HfNb2MoC4 (space group C2/m) was studied in DFT-HSE06, where its computed band gap Eg equals 0.00 eV.
The (100) surface of CaAg2SiSe4 (space group I222) (7.0 Å film) was studied in DFT-PBEsol, where its ionization energy equals 5.44 eV.
Within DFT (LDA), a neutral vanadium-on-Te antisite (site 5 of 5) in V2Mo2S3Te5 (space group P3m1, #156) (periodic cell with 36 atoms) is found to have an electronic density of states near the Fermi level (within about 0.4 eV) of 0.469 states/eV per atom, a spin polarization near the Fermi level of -6.03 %, a M_tot per cell of 2.609 μ_B and a maximum site-projected spin moment of 0.761 μ_B.
AuMgSr2 (space group P4/mmm, #123) was studied in DFT-r2SCAN, where its cell volume per atom equals 31.9 Å³ per atom.
Within DFT-HSE06, 6H-Ta2Ba4O9 (space group P63/m, #176) is found to have a computed largest Eg near the Fermi energy of 5.603 eV and a computed energy of the lowest unoccupied state relative to the highest occupied state of 5.603 eV.
Within SG4, ZnTi2Ge3 (space group Amm2, #38) is found to have an electronic density of states near the Fermi level (within about 0.2 eV) of 0.511 states/eV per atom.
A two-dimensional crystal of MnGeSe4 (space group P2/m, #10) (2 layers thick) was studied in DFT-HSE06, where its electronic density of states near the Fermi level (within about 0.2 eV) equals 0.101 states/eV per atom, its spin polarization near the Fermi level equals 44.83 % and its maximum site-projected spin moment equals 3.580 μ_B.
Bi2Co2TaSc (010) (space group Pmn21, #31) (8.6 Å thick) was studied in DFT-r2SCAN, where its surface formation energy equals 1.78 J/m².